Computed values

At the r2SCAN+rVV10 level, the reaction [C4H10O3P]* + Mo(cht)(CO)3 → [C4H10O3P]Mo(cht)(CO)2* + CO (Mo(cht)(CO)3 = tricarbonyl(cycloheptatriene)molybdenum) at a full inhibitor layer of butylphosphonic acid (bound by BuPO3H2 + OH* → PC4H10O3* + H2O; 3.4 per nm²), less one molecule per cell, on amorphous SiO2 with 4.1 OH per nm² (1.45 nm² cell) (remark: not checked against measurements; an unconfirmed saddle; one patch of a glass that a learned potential made; the slab has a lower form) shows a transition-state energy relative to the separated reactants of 0.65 eV and an activation energy from the adsorbed state of 1.29 eV. According to r2SCAN, an O atom (bonded to 1 In and 1 Ga at 1.80 to 2.00 Å) in a-InGaZnO4 (low density, 5.53 g/cc) (defect-free, quenched sample 6) (remark: such values missed their lab check; a learned potential made the glass) has a C_Q(¹⁷O) of 4.85 MHz and a quadrupole asymmetry parameter η of 0.25.